Calculated properties

formula  system  theory  remark  energy of the initial state relative to the neutral dangling bond alone and H2 in the gas [eV]  energy of the transition state relative to the neutral dangling bond alone and H2 in the gas [eV]  energy of the final state relative to the neutral dangling bond alone and H2 in the gas [eV]  reaction energy from separated reactants to separated products [eV]
N dangling bond (backed by two Si) near the interface of Si3N4 on GaN(1-100)  3.1 Å into the amorphous Si3N4 from interface 1, total charge 0, reaction: N• + H2 → N-H + H  r2SCAN+rVV10  one path at one site in one model; not checked against measurements  0.72  1.02  0.16  0.31
C DB backed by three Si atoms near the 4H-SiC(1-100)/SiO2 interface  1.2 Å into the 4H-SiC from interface 2, total charge 0, reaction: C• + H2 → C-H + H  r2SCAN+rVV10  one path at one site in one model; the same calculation in HSE06 missed its lab check  -0.10  0.61  0.12  0.25